Calculated properties

Q: What does HSE12s give for TaPt2S3Se3 (No. 156) (uniaxial strain ∥ [1-100]: -0.8%)?
A: The DOS within ~0.2 eV of E_F is 0.200 states/eV per atom.

Task: estimate the DFT (r2SCAN) result for ScBa2TaO6 (No. 38).
Answer: ρ_calc 7.013 g/cm3, mean NN distance 2.152 Å, cell length a 8.315 Å, length of lattice vector b 5.825 Å, unit-cell parameter c 5.833 Å and ⟨d_NN⟩ (Ba site, 3-fold coordination) 2.801 Å

Task: estimate the DFT (PBEsol) result for LaCuAl2Ga (No. 107) (under biaxial strain of -3% in the (001) plane).
Answer: lowest optical phonon frequency at Γ (imaginary shown as negative) 113.7 cm^-1

Task: estimate the DFT (r2SCAN) result for MgNi2Ga (P63/mmc).
Answer: electrical resistivity at 300 K 11 uOhm cm

Task: estimate the DFT (PBEsol) result for Ca2RuRhGe2 (No. 115) (lattice fixed to that of Sr2RuRhGe2).
Answer: ρλ along the c-axis 19.14 10⁻¹⁶ Ω m²

As measured, unstrained GaAs (zincblende, F-43m) has a band gap of 1.43 eV.
Q: What does r²SCANh give for zinc-blende GaAs (F-43m) (+1.5% shear strain between [110] and [001])?
A: The calculated E_g is 1.5 eV.

Task: estimate the DFT (PBEsol) result for Sr3PbTe4 (No. 123).
Answer: θ_D from the mean sound velocity 195.9 K

Q: What does OFR2 give for Al3GaTe2SeS (No. 8)?
A: The m_h* (harmonic average over directions) is 0.589 m₀.

Q: What does WC give for GaAl2PAs2 (No. 119) (uniaxial strain ∥ [001]: -1%)?
A: The calculated lowest direct bandgap is 1.307 eV.

Task: estimate the DFT (PBEsol) result for SrPbC4N4S4 (No. 5).
Answer: arithmetic mean of the Voigt and Reuss shear moduli 14.33 GPa, E_Hill 36.68 GPa, isotropic Poisson ratio (VRH) 0.280, polycrystalline P-wave velocity 3.714 km s⁻¹ and isotropic aggregate V_S 2.055 km s⁻¹

Q: What does vdW-DF-C09 give for spinel zinc gallate (No. 227)?
A: The volume per atom is 10 A^3/atom.

Q: What does SevenNet-0 (machine-learned potential) give for Cu2ZnIn2Se4S (No. 8)?
A: The isotropic aggregate V_S is 1.790 km s⁻¹ and the θ_D from the mean sound velocity is 206.8 K.